Calculated properties

Task: estimate the HSE06 result for LiSiB6 in R-3m.
Answer: calculated Eg 2.4 eV

Task: estimate the r2SCAN+rVV10 result for Ge10LiMoSe4Te8 in Cm.
Answer: volume 25 Å³/atom

Task: estimate the r²SCAN result for an Ag3Au8(31-2) slab in C2/m.
Answer: electron work function 4.9 eV

Task: estimate the HSEsol result for Cd12Zn3InNTe15 in R3m.
Answer: total magnetic moment per atom 0.0 μB/atom